Computed values

1. Sn7Cr8La21C12 (R3m, #160): r²SCAN formation energy per atom -0.52 eV per atom
2. Ga3Pt4PdCa2 (P-4m2, #115): r²SCAN formation energy per atom -0.88 eV per atom
3. Au2Pd2La5 (Cmce, #64): r²SCAN formation energy per atom -0.73 eV per atom
4. PdNi2Cs2S4 (Fmmm, #69): r2SCAN+rVV10 formation energy per atom -0.90 eV per atom
5. Ga2PbCl2F6 (P-3m1, #164): r2SCAN+rVV10 formation energy per atom -2.39 eV per atom
6. WCaB4 (Pbam, #55): r²SCAN formation energy per atom -0.38 eV per atom
7. ZnAg5 (Cm, #8): r²SCAN formation energy per atom -0.01 eV per atom
8. Pb3Ga3Ge2SbO14 (P321): r²SCAN formation energy per atom -1.78 eV per atom
9. NpLiSb2O8 (Cmmm, #65): r2SCAN+U formation energy per atom -2.17 eV per atom
10. Al3Cu4Mg (P4/mmm, #123): r²SCAN formation energy per atom -0.19 eV per atom
11. CuNiY2 (Amm2, #38): r²SCAN formation energy per atom -0.31 eV per atom
12. Ni4La2Ge3P (P4mm, #99): r²SCAN formation energy per atom -0.80 eV per atom
13. TaCs2SBr5 (I4mm, #107): r2SCAN+rVV10 formation energy per atom -1.57 eV per atom
14. FeNbGe2 (P4/nmm, #129): r²SCAN formation energy per atom -0.28 eV per atom
15. Ga2Ru3Pa (P-3m1, #164): r²SCAN formation energy per atom -0.53 eV per atom
16. Cr2TmSi2 (I4/mmm, #139): r²SCAN formation energy per atom -0.56 eV per atom
17. In3Rh2Y2 (C2/m, #12): r²SCAN formation energy per atom -0.75 eV per atom
18. Fe5Li7O12 (C2, #5): r2SCAN+U formation energy per atom -1.89 eV per atom
19. CuTb2B8O16 (P21/c, #14): r²SCAN formation energy per atom -2.74 eV per atom
20. HgCdSe4C4N4 (I-4, #82): r²SCAN formation energy per atom 0.24 eV per atom
21. Rh2HfP2 (P-3m1, #164): r²SCAN formation energy per atom -1.06 eV per atom
22. BiCaBa (I4/mmm, #139): r2SCAN+rVV10 formation energy per atom -1.05 eV per atom
23. YTlRb2Cl6 (P21/c, #14): r2SCAN+rVV10 formation energy per atom -2.28 eV per atom
24. La2Mg4CuAu (Amm2): r²SCAN formation energy per atom -0.36 eV per atom
25. PtRhB (Fdd2, #43): r²SCAN formation energy per atom -0.34 eV per atom
26. K3TlNp2O9 (P-3m1): r²SCAN formation energy per atom -2.44 eV per atom
27. Dy3FeGaS7 (P63): r²SCAN formation energy per atom -1.76 eV per atom
28. Zn22Mn3 (C2/m, #12): r²SCAN formation energy per atom -0.03 eV per atom
29. Bi3Ca4Sr2O2 (I4/mmm, #139): r2SCAN+rVV10 formation energy per atom -1.81 eV per atom
30. C13H16N4O4S (P-1, #2): r2SCAN+rVV10 formation energy per atom -0.21 eV per atom
31. BaSb2F12 (P-1): r2SCAN+rVV10 formation energy per atom -2.94 eV per atom
32. In2ZnHf3 (P4/mmm, #123): r²SCAN formation energy per atom -0.23 eV per atom